Computed values

Ba2SrCo2O6 (space group R-3m) | r2SCAN+U | distance to the next valence band of its spin: 0.00 eV
trigonal Mn2BaCs3Br9 (space group P-3m1, No. 164) | r2SCAN+U+rVV10 | distance to the next valence band of its spin: 0.00 eV
monoclinic Ta2Fe2O7 (space group C2/m, No. 12) | r2SCAN+U | distance to the next valence band of its spin: 0.05 eV
monoclinic Ni2UO10P2 (space group C2/m, No. 12) | r2SCAN+U | distance to the next valence band of its spin: 0.13 eV
orthorhombic VPaKO4 (space group Imma, No. 74) | r2SCAN+U | distance to the next valence band of its spin: 0.03 eV
monoclinic NpPaNa2N4 (space group P2/m, No. 10) | DFT-r2SCAN | distance to the next valence band of its spin: 0.31 eV
monoclinic PuLiKBr5 (space group C2/c, No. 15) | r2SCAN+rVV10 | distance to the next valence band of its spin: 0.00 eV | distance to the valence top of the other spin: 1.74 eV
orthorhombic CoBa2CsO4 (space group Cmcm, No. 63) | r2SCAN+U | distance to the next valence band of its spin: 0.00 eV